DFT results

Q: What does r2SCAN-D4//ωB97X-D3(BJ) give for the reactant complex of the gas-phase reaction MoCp2 + cyclo[NHSiH2NHSiH2] → MoH(cyclo[NSiH2NHSiH2])Cp2 (triplet; second reactant: a molecular model of a silazane ring of two Si; surface modeled: silicon nitride) (remark: not checked against measurements; a structure keeps a stray imaginary mode)?
A: The enthalpy minus the summed enthalpies of the isolated reactants, all at 298 K is -20.6 kJ mol⁻¹.